First-principles data

formula & system & functional & remark & result \\
\hline
rebonded SB steps on clean Si(001)-(2×1) & reaction AsH3(g) → AsH2* + H* (dissociative adsorption) at the two atoms of the upper terrace's last dimer (bare Si and bare Si), 4.73 nm² cell & transition-state theory on rev-vdW-DF2//r2SCAN+rVV10 & r2SCAN+rVV10 missed its lab check on barriers; the steps were kept buckled, though a level form with spins is lower in some methods & common logarithm of the rate constant in s⁻¹ for the adsorbed reactant to cross the barrier at 800 °C 10.6; common logarithm of the rate constant in s⁻¹ for the adsorbed reactant to cross the barrier at 1000 °C 11.0 \\
otherwise bare Si(001)-2×1 with a single-atomic-layer Ge termination & reaction BH* → B* + H* (decomposition of an adsorbed fragment; the group's H moves to a surface Ge atom that is three or more bonds from its site) bridging neighbouring atoms of two dimers in one row (Ge and Ge), 2.36 nm² cell & transition-state theory on rev-vdW-DF2//r2SCAN+rVV10 & r2SCAN+rVV10 missed its lab check on barriers; a lower path may exist; a spin crossing wasn't calculated; a state with two lone dangling bonds may have a lower, spin-polarized form; the reference surface relaxed to a lower form; the surface rearranged as it relaxed & log10 k (k in s⁻¹) at 400 °C -3.7; log10 k (k in s⁻¹) at 600 °C 0.3; log10 k (k in s⁻¹) at 800 °C 2.8; log10 k (k in s⁻¹) at 1000 °C 4.5 \\
low-cristobalite SiO$_2$(101) with 4.9 single silanol groups per square nanometre & reaction O-H* + VOCl3 → O-VOCl2* + HCl (first ligand exchange), 1.63 nm² cell & transition-state theory on r2SCAN+rVV10 & this method missed its lab check on barriers & common logarithm of the rate constant in s⁻¹ for the adsorbed reactant to cross the barrier at 300 °C 7.6; common logarithm of the rate constant in s⁻¹ for the adsorbed reactant to cross the barrier at 400 °C 8.2 \\